Q: What does HSE06-D3(BJ)//r2SCAN+rVV10 give for the etch step (*O)3SiF + HCl(g) → (*O)2SiClF + *OH (HCl breaking the Si-O back bond) on low-cristobalite SiO2(101) with 4.9 NH2 per square nanometre (simulation box with 1.63 nm² in-plane area) (remark: r2SCAN+rVV10 missed its lab check on barriers; a proton is already shared or passed in the adsorbed state; the surface is metastable, as it has a lower form)?
A: The activation barrier (from the adsorbed state) is 1.81 eV.